Computed values

compound & case & method & remark & result \\
\hline
chlorine substituted on an Si site at the coincidence interface of tetragonal MoSi$_2$(110) with ruthenium(0001) & substituting for Si 1.3 Å from the interface plane, one solute atom per 1.24 nm², matched at 7:19 surface cells, rotated by 4.2°, Ru strained by 1.6% and 1.3% & DFT (r2SCAN) & not checked against measurements; an idealized interface, with no sites tried inside the Ru & bulk-to-segregation-site energy difference for the solute, substitutional in bulk MoSi$_2$ as reference (negative = exothermic segregation) -1.73 eV \\
manganese substituted on an Mo site at the coincidence interface of tetragonal MoSi$_2$(110) with titanium(0001) & one solute atom per 0.71 nm², matched at 4:9 surface cells, rotated by 0.1°, Ti strained by 2.8% and 2.5% & DFT (r2SCAN) & not checked against measurements; an idealized interface, with no sites tried inside the Ti & impurity segregation energy at the most favourable site with respect to a substitutional lattice site in bulk MoSi$_2$ (negative = exothermic) -0.80 eV \\
Mn substituting for Mo at the (114)[1-10] symmetric tilt grain boundary in C11b MoSi2 & substituting on the most open Mo site, one solute atom per 0.81 nm² & DFT (r2SCAN) & not checked against measurements & bulk-to-segregation-site energy difference for the solute, substitutional in bulk MoSi$_2$ as reference (negative = exothermic segregation) -0.84 eV \\
Ti substituting for Mo at the coincidence interface of tetragonal MoSi2(110) with Ti-terminated TiN(111) & one solute atom per 0.71 nm², matched at 4:9 surface cells, rotated by 0.1°, TiN strained by 0.9% and 0.6% & RPBE & not checked against measurements; an idealized interface, with no sites tried inside the TiN & impurity segregation energy at the most favourable site with respect to a substitutional lattice site in bulk MoSi$_2$ (negative = exothermic) -0.17 eV \\
Ti substituting for Si at the tetragonal MoSi$_2$(110)/Ta-terminated WC-type TaN(0001) coincidence interface & substituting for Si 3.4 Å from the interface plane, one solute atom per 0.71 nm², matched at 4:9 surface cells, rotated by 0.1°, TaN strained by 2.8% and 2.5% & DFT (r2SCAN) & not checked against measurements; an idealized interface, with no sites tried inside the TaN & bulk-to-segregation-site energy difference for the solute, substitutional in bulk MoSi$_2$ as reference (negative = exothermic segregation) -0.28 eV \\
C replacing Si at the coincidence interface between tetragonal MoSi$_2$ (110) and body-centred cubic Ta (110) & one solute atom per 1.06 nm², matched at 3:7 surface cells, rotated by 24.7°, Ta strained by 1.4% and -3.1% & DFT (PBEsol) & not checked against measurements; an idealized interface, with no sites tried inside the Ta; the solute relaxes over 1 Å off that site & impurity segregation energy at the most favourable site with respect to a substitutional lattice site in bulk MoSi$_2$ (negative = exothermic) -1.66 eV \\
As substituting for Si at the coincidence interface of tetragonal MoSi2(110) with two sheets of graphene & one solute atom per 0.71 nm², matched at 4:13 surface cells, rotated by 13.9°, graphene strained by 2.1% and 1.8% & RPBE+D4 & not checked against measurements; an idealized interface, with no sites tried inside the graphene & impurity segregation energy at the most favourable site with respect to a substitutional lattice site in bulk MoSi$_2$ (negative = exothermic) -0.80 eV \\